Simulation summary

(2×2)-O/Ru(0001) (0.25 ML, hcp hollow), Si atom (bonded to 3 H and N, and to Ru of the surface) of intact adsorbed SiH3(NEt2), coverage 0.99 × 10¹⁴ cm⁻² by RPBE ΔSCF on r²SCAN+rVV10 geometries (remark: not checked against measurements; at best metastable, as a reacted form is lower) → core-level Si 2p3/2 binding-energy shift (relative to Si bonded to 3 H and N in gaseous SiH3(NEt2), after adding the adsorbate-free surface's work function) -0.95 eV
hydroxylated α-cristobalite SiO2(101) (single silanols, 4.9 OH/nm²), Si atom (in H5O3Si2; bonded to H, O and Si, and to O of the surface) of the adsorbed product of the step O-SiH2(SiH3)* + O3 → O-SiH(SiH3)(OOOH)* (earlier: Si3H8 binds at O-H and loses SiH3 as SiH4), coverage 0.61 × 10¹⁴ cm⁻² by PBEsol ΔSCF on r²SCAN+rVV10 geometries (remark: not checked against measurements; the product may have lower forms) → core-level Si 2p3/2 binding-energy shift (relative to Si bonded to 2 H and 2 Si in gaseous Si3H8) 0.96 eV